| Formula | Case | Functional | Remark | Result |
|---|---|---|---|---|
| bare Ir(111) | reaction ZnEt* → Zn* + Et* (further dissociation; following ZnEt2 → ZnEt* + Et*; the grafted Zn is bonded to three Ir of the surface), 1.02 nm² cell | transition-state theory on rev-vdW-DF2//r2SCAN+rVV10 | not checked against measurements | common logarithm of the reaction rate constant over the barrier (s⁻¹) at T = 100 °C 6.8; common logarithm of the reaction rate constant over the barrier (s⁻¹) at T = 200 °C 7.7; common logarithm of the reaction rate constant over the barrier (s⁻¹) at T = 300 °C 8.3; common logarithm of the reaction rate constant over the barrier (s⁻¹) at T = 400 °C 8.7 |
| hydroxylated alpha-Al2O3 (0001) surface with 15.3 bridging OH groups per square nanometre | reaction O-AlMe(OiPr)* → O-AlHMe* + Me2C=O (β-hydride elimination; following O-H* + AlMe2(OiPr) → O-AlMe(OiPr)* + CH4; the grafted Al is bonded to one O and one OH of the surface), 1.37 nm² cell | transition-state theory on r2SCAN+rVV10 | not checked against measurements; a lower path may exist; the products lie above the transition state | common logarithm of the reaction rate constant over the barrier (s⁻¹) at T = 100 °C -15.9; common logarithm of the reaction rate constant over the barrier (s⁻¹) at T = 200 °C -9.7; common logarithm of the reaction rate constant over the barrier (s⁻¹) at T = 300 °C -5.6; common logarithm of the reaction rate constant over the barrier (s⁻¹) at T = 400 °C -2.7 |
| H-covered Si(001)-2×1 | reaction H* + H* → H2(g) (recombinative desorption) at neighbouring atoms of two dimers in one row (Si-H and Ge-H), 2.36 nm² cell | transition-state theory on HSE06-D3(BJ)//r2SCAN+rVV10 | r2SCAN+rVV10 missed its lab check on barriers | common logarithm of the reaction rate constant over the barrier (s⁻¹) at T = 400 °C -0.7; common logarithm of the reaction rate constant over the barrier (s⁻¹) at T = 600 °C 2.7; common logarithm of the reaction rate constant over the barrier (s⁻¹) at T = 800 °C 4.9; common logarithm of the reaction rate constant over the barrier (s⁻¹) at T = 1000 °C 6.4 |
| hydroxylated (101) surface of α-cristobalite SiO2, 4.9 OH nm⁻², all single silanols | reaction O-Hf(C5H5)(NMe2)2* + H2S → O-Hf(C5H5)(NMe2)(SH)* + HNMe2 (co-reactant's ligand exchange; following O-H* + HfCp(NMe2)3 → O-Hf(C5H5)(NMe2)2* + HNMe2; the grafted Hf is bonded to one O of the surface), 1.63 nm² cell | transition-state theory on HSE06-D3(BJ)//r2SCAN+rVV10 | r2SCAN+rVV10 missed its lab check on barriers; a lower path may exist | log10 of the rate coefficient in s⁻¹ for crossing the barrier out of the adsorbed state at 300 °C 7.1; log10 of the rate coefficient in s⁻¹ for crossing the barrier out of the adsorbed state at 400 °C 7.9 |